At the DFT (r2SCAN) level, Mo2Rh4CoNi (Ima2) shows a density of states within about 0.4 eV of the Fermi level of 0.768 states/eV per atom, a spin polarisation near the Fermi level of -5.77 %, a largest spin moment on one atom of 1.641 μB and an energy of mixing from MoRh2Co and MoRh2Ni in the Amm2 structure of 4.882 meV/atom.

At the v2-sregTM level, iron on the vanadium site in Zr2VCN2 (P3m1) (sublattice concentration 1/4) shows a density of states within about 0.4 eV of the Fermi level of 0.275 states/eV per atom, a spin polarisation near the Fermi level of -2.43 %, a net spin moment of the cell of 3.136 μB and a largest spin moment on one atom of 1.663 μB.

According to r2SCAN+SOC, arsenic on the silicon site (next to 4 Mo, 6 Si and 2 W) in W2TiMoSi4 (Pmm2) (sublattice concentration 1/16) has a density of states within about 0.4 eV of the Fermi level of 0.465 states/eV per atom.

At the hybrid DFT (HSE06) level, germanium on the tin site in CaPd2Sn (P63/mmc) (sublattice concentration 1/8) shows a density of states within about 0.4 eV of the Fermi level of 0.397 states/eV per atom.

According to optPBE-vdW, zinc on the silicon site (site 3 of 3) in Y2Ir3Si5 (C2/c) (sublattice concentration 1/20) has a density of states within about 0.4 eV of the Fermi level of 0.332 states/eV per atom.

At the DFT-PBEsol level, a neutral Rh-on-Ta antisite in TaRh2Ni (P4/mmm) (32-atom cell) shows a density of states within about 0.4 eV of the Fermi level of 0.880 states/eV per atom, a spin polarisation near the Fermi level of -8.50 %, a net spin moment of the cell of 5.497 μB and a largest spin moment on one atom of 0.782 μB.

According to DFT-PBEsol, P substituting for O in CuRh2O4 (Fd-3m) (1 in 16) has a density of states within about 0.4 eV of the Fermi level of 0.759 states/eV per atom, a net spin moment of the cell of 0.000 μB and a largest spin moment on one atom of 0.000 μB.

At the vdW-DF-cx level, Hf2W2C3Si (P63/mmc) shows a density of states within about 0.4 eV of the Fermi level of 0.355 states/eV per atom.

At the DFT-PBEsol level, CrMnNi6 (P4/mmm) shows a density of states within about 0.4 eV of the Fermi level of 1.133 states/eV per atom, a spin polarisation near the Fermi level of 41.37 % and a largest spin moment on one atom of 3.204 μB.

According to hybrid DFT (HSE06), lutetium on the niobium site in A15 Nb3Al (with 8.33% lutetium) has a density of states within about 0.4 eV of the Fermi level of 0.845 states/eV per atom.

According to WC, gold on the ruthenium site (next to 8 Al, 2 Co, 1 Ni and 3 Ru) in Ru3CoNi2Al6 (Amm2) (sublattice concentration 1/6) has a density of states within about 0.4 eV of the Fermi level of 0.391 states/eV per atom.

According to DFT-PBEsol, Zr4Co3RuSi4 (P-1) (remark: doubtful: it relaxed to a cell whose proportions differ from the given one's by over 8%) has a density of states within about 0.4 eV of the Fermi level of 0.595 states/eV per atom, a shear modulus (Hill average) of 110.2 GPa, a Young's modulus (Hill average) of 277.3 GPa, a highest zone-centre vibration of the computed cell of 421.2 cm⁻¹, an energy of mixing from ZrCoSi and ZrRuSi in the Cmcm structure of 1.056 meV/atom and a Poisson's ratio (Hill average) of 0.258.